Compound & Space group & Case & measured & Theory & Calculated band gap [eV] \\
\hline
tetragonal ordered Mg$_{0.5}$Cd$_{0.5}$Sc & P4/mmm & - & - & HSE06 & 0.00 \\
tetragonal CsCo$_2$P$_2$ & I4/mmm & +1.6% uniaxial strain along [001], other dimensions held & - & HSE06 & 0.00 \\
hexagonal SnPt$_3$Ge$_2$ & P6/mmm & on the lattice of SnCo3Ge2 & - & HSE06 & 0.00 \\
orthorhombic Cd$_2$Zn$_3$S$_2$Se$_3$ & Imm2 & +1% biaxial strain in the (001) plane & - & HSE06 & 2.03 \\
orthorhombic CaMgRh$_2$C$_2$ & Fmmm & on the lattice of CaMgRh2N2 & - & HISS & 0.00 \\
monoclinic La₄GaPS₂ & P2/m & keeping the Y₄GaPS₂ lattice & - & r2SCAN+SOC & 0.00 \\
monoclinic HgAl$_2$Se$_2$Te$_2$ & C2 & - & - & evGW0@r2SCAN & 2.33 \\
trigonal TaW$_4$Ru & P$\bar{3}$m1 & - & - & PBEsol & 0.00 \\
Cs5AuO2Se & P4/mmm & on the lattice of Cs5AuO2Te & - & r2SCAN & 1.44 \\
rhombohedral K$_2$InBiCl$_6$ & R3 & - & - & DD-r2SCANH & 4.18 \\
hexagonal cesium dibromoiodide & P6$_3$/mmc & - & - & SCAN & 2.39 \\
orthorhombic AsNbO$_4$ & Cmc2$_1$ & - & - & WC & 2.19 \\
hexagonal TaNi$_6$Zn & P$\bar{6}$m2 & - & - & HSE06 & 0.00 \\
orthorhombic MgLaMn$_2$Al & F222 & - & - & HSE06 & 0.00 \\
tetragonal ZrTiZnGa & I$\bar{4}$m2 & - & - & r2SCAN & 0.00 \\
rhombohedral zinc selenide & R3m & +2% biaxial strain in the (0001) plane & unstrained ZnSe (phase not stated): band gap = 2.7 eV (300 K, direct; zincblende and wurtzite not distinguished) & HSE06 & 2.16 \\
tetragonal Hf$_3$ZrCN$_3$ & I4mm & - & - & MS1 & 0.00 \\
Pb3SnTe4 & R-3m & - & - & PBEsol & 0.43 \\
tetragonal BaCu$_2$O$_2$ & I4$_1$/amd & - & - & B3PW91 & 3.01 \\
trigonal GeSi$_2$ & P$\bar{3}$m1 & +1% biaxial strain in the (0001) plane & - & HSE06 & 1.07 \\
rhombohedral tin diselenide & R$\bar{3}$m & at 1.5 GPa & SnSe2 (trigonal, P-3m1) at ambient pressure: band gap = 0.97 eV & r2SCAN+rVV10 & 0.31 \\
orthorhombic sodium tetraselenophosphate & Pmn2$_1$ & - & - & GW (G0W0@r2SCAN) & 3.84 \\
alpha-gallium oxide & R$\bar{3}$c & -3.6% biaxial strain in the (10-10) plane & unstrained Ga2O3 (α, corundum, R-3c): band gap = 5.1 eV & HLE16 & 3.93 \\
tetragonal MgLiCuSnS$_4$ & I$\bar{4}$ & +2% biaxial strain in the (001) plane & - & HSE06 & 2.19 \\